Computed values

Mg in place of Ga at the 180° domain wall on (10-10) in wurtzite GaN, the zigzag inversion boundary IDB*, charge -1, one defect per 197 Å² of wall, wall moving held flat by HSE06 on r2SCAN+rVV10 geometries (remark: not checked against measurements) -> total barrier to moving the same area of domain wall with no defect present 6.651 eV